First-principles data

[harmonic transition-state theory on rev-vdW-DF2] ALD surface step N2H4* + F* → NH2NH* + HF* on Ir(111) with 7.8 nm⁻² of preadsorbed F, 1.03 nm² cell (remark: this method missed its lab check on clean surfaces' barriers; a lower minimum lies just before the saddle; may be too fast, as any rise to the separated fragments isn't counted): 200 °C forward rate constant per site at unit coverages, log10(k/s⁻¹) = 8.1, 300 °C forward rate constant per site at unit coverages, log10(k/s⁻¹) = 9.0, 400 °C forward rate constant per site at unit coverages, log10(k/s⁻¹) = 9.6
[r²SCAN+SOC + Boltzmann transport with a constant mean free path] Hf3AlN [Cmcm], r2SCAN structure, axes a < c < b (remark: the same calculation in r2SCAN missed its lab check; so anisotropic that a polycrystal's value can lie far from the mean): 295 K Hall concentration (unsigned, from the mean Hall coefficient) = 1.20 ×10²² cm⁻³, Hall mobility per nm of mean free path at 295 K = 3.27 cm2/V·s
[ωB97M-V//ωB97X-D3(BJ)] gas-phase dissociative electron attachment e⁻ + RhCp(CO)(PH3) → RhCp(PH3)⁻ + CO (remark: not checked against measurements; far from the other functionals): reaction threshold energy from thermochemistry at 0 K = 1.28 eV
[HSE06 on r²SCAN geometries] amorphous In-Ga-Zn-O (In:Ga:Zn = 2:1:3), O atom (bonded to 2 In and 2 Zn; 2.43 Å from the defect) at interstitial H (charge +1; as a hydroxyl; nearest metals Zn at 2.5 Å, In at 2.7 Å, In at 2.7 Å, In at 2.7 Å and Zn at 2.9 Å) (remark: such values missed their lab check; a learned potential made the glass; includes a lasting rearrangement of the glass): electric quadrupole coupling constant C_Q of the O-17 nucleus = 3.01 MHz
[r²SCAN+rVV10] aniline adsorbed on clean Cu(100), coverage 0.99 per nm², intact: adsorption-induced deformation energy of the surface = 0.12 eV, adsorbate contribution to the deformation energy = 0.25 eV, interaction term of the adsorption energy, with adsorbate and surface in their deformed geometries = -1.79 eV, nonlocal correlation contribution to the adsorption energy (dispersion) = -0.68 eV
[r²SCAN with HSE06 band edges] beta-Si3N4 [P63/m], La on Si's site, in the growth that favours it most, with chemical potentials relative to the elements of -3.25 eV for La and -1.6 eV for Si (remark: not converged with the cell's size; not checked against measurements): ΔEf(q = 0) with the Fermi energy at the VBM = 5.98 eV, ΔEf(q = -1) with the Fermi energy at the VBM = 7.97 eV, energy of defect formation with the Fermi level at the gap centre = 5.09 eV
[r2SCAN meta-GGA] amorphous oxide of In and Zn in the atomic ratio 1:3, O atom (neighbours Zn at 2.02 Å (which has 4 O), Zn at 2.04 Å (4 O), In at 2.13 Å (5 O), In at 2.57 Å (6 O), In at 2.62 Å (5 O); 1.77 Å from the defect) at an O vacancy (charge +2; the missing O was bonded to 3 In and 1 Zn; nearest metals In at 2.0 Å, In at 2.2 Å, In at 2.6 Å, Zn at 2.8 Å and Zn at 2.9 Å) (remark: such values missed their lab check; a learned potential made the glass; includes a lasting rearrangement of the glass): electric quadrupole coupling constant C_Q of the O-17 nucleus = -3.65 MHz, asymmetry parameter η of the electric field gradient tensor = 0.64
[r²SCAN ΔSCF] amorphous InGaZnO4, Zn atom (with a share of the trapped electrons; neighbours O at 1.96, 2.03 and 2.05 Å; nearest metal In at 2.67 Å; 1.94 Å from the defect) at an O vacancy holding one H (charge -1; as H on metal; the missing O was bonded to 1 In, 1 Ga and 1 Zn; nearest metals In at 1.8 Å, Zn at 1.9 Å, Ga at 2.1 Å, In at 2.7 Å and In at 3.5 Å) (remark: not checked against measurements; a learned potential made the glass; it may ionize in a larger cell; metals trap two of the electrons, and in HSE06 such forms are almost never as stable as charge +1; without the cell's charged background, about 0.2 eV higher per unit of positive charge): Zn 2p chemical shift in binding energy, referenced to the average of all Zn sites in the defect-free film = -0.28 eV
[r²SCAN+rVV10] CO adsorbed on bare rutile SnO2(110), coverage 0.78 per nm², intact (remark: electrons probably enter the slab's conduction band, so it's sensitive to the cell and method; a lower structure may have been missed; a bond of the surface opens): Bader net charge on the adsorbed molecule or its fragments = 1.03 e, change in vacuum level on adsorption = -0.04 eV
[r2SCAN meta-GGA] orthorhombic Ta3N5, Cu_Ta, on the 8f site with 6 N neighbours at a mean 2.09 Å (remark: the spin is unsure): number of singly occupied orbitals in the +2 charge state = 0.0, number of singly occupied orbitals in the +1 charge state = 1, number of singly occupied orbitals in the -3 charge state = 1, number of singly occupied orbitals in the -4 charge state = 0.0, local magnetic moment on the Cu atom in charge state +1, within its PAW sphere = 0.41 μ_B, local magnetic moment on the Cu atom in charge state -3, within its PAW sphere = 0.49 μ_B
[transition-state theory on optB88-vdW//r²SCAN+rVV10] clean Mo(110), reaction Mo(cht)(CO)3 → Mo(cht)(CO)3* (between the inhibitors; Mo(cht)(CO)3 = tricarbonyl(cycloheptatriene)molybdenum) at a full inhibitor layer of bis(dimethylamino)dimethylsilane (bound by SiMe2(NMe2)2 → SiC6H17N2* + ½ H2; 2.0 per nm²), 1.54 nm² cell, gas at 10 Pa (remark: not checked against measurements; from a constrained structure, not a true saddle; the inhibitors move aside, over an unknown barrier; the top may be a constrained point on the way into the layer; with estimated vibrations): log10[k(250 °C)/s⁻¹] for the adsorbed precursor state reacting = 1.5
[r²SCAN+rVV10] Ti 6-mer on clean Si(100) reconstructed p(2×2) with buckled dimers, lowest flat-lying form (remark: an atom lies within the surface; the program warned about an electronic state; the flat form isn't level): shortest Ti-Ti internuclear distance in the cluster = 2.58 Å, shortest distance to a surface Si atom = 2.45 Å, Bader charge transfer from the cluster to the support (positive when the cluster loses electrons) = 5.61 e, Hirshfeld-partitioned net spin moment on the supported cluster = 1.6 μ_B, adhesion energy relative to the free cluster frozen in its supported geometry (positive = bound) = 21.35 eV